We ran r2SCAN+rVV10 on the band of the C-H stretch of CH3 bonded to N (the higher in wavenumber of 2 such; one mode per cell) at the reacting site after the step SiMe2(NMe2)2 → SiMe2(NMe2)* + NMe2* on bare monoclinic HfO2(-111) (1.3 nm² cell) (remark: the product may have lower forms) and found that its ⟨d⟩ of the stretching bonds is 1.088 Å and its axial component of the bond's Cartesian interatomic force constant is 31.0 eV/Å². We ran r2SCAN+rVV10 on the etch step (*O)3SiF + HF(g) + H2O(g) → (*O)2SiF2 + *OH + H2O(g) (HF breaking the Si-O back bond, with H2O as the proton's relay) on α-cristobalite SiO2(101) with 4.9 NH2 per nm² (1.63 nm² cell) (remark: the surface is metastable, as it has a lower form) and found that its change in zero-point energy from the separated reactants to the transition state is 0.21 eV and its ZPE contribution to the overall reaction energy (reactants and products both separated) is 0.10 eV.